First-principles data

r²SCAN+rVV10 run on P63/mmc CrSb(10-11) on P-421m BaS3(100) finished: shortest interatomic distance across the interface = 2.31 angstrom, dipole-induced potential shift at the interface = -0.49 eV
r²SCAN+rVV10 run on Fd3̄m ZrMo₂ (100)/Fm3̄m MgSe (100) finished: shortest interatomic distance across the interface = 2.70 angstrom, dipole-induced potential shift at the interface = 0.16 eV